SrSc2TiS6 [C2/c] | DFT-r2SCAN | volume: 24.2 Å³/atom
InWO3 [P-1] | DFT-r2SCAN | density: 7.17 g/cm³ | energy above competing phases: 36 meV/atom | cohesive energy: 5.63 eV/atom | states at Fermi level: 0.23 per eV per atom